{"formula": "trigonal NbTiMoS6", "sg": "P3m1, #156", "xc": "MS-PBEl", "remark": "doubtful: the average over energy may be far from the value at the Fermi level itself, and can even change the other way", "average DOS within approximately ±0.2 eV of the Fermi level [states/eV per atom]": 0.407}
{"formula": "Mo3PtB4", "sg": "Pmmm", "xc": "optB88-vdW", "average DOS within approximately ±0.2 eV of the Fermi level [states/eV per atom]": 0.498}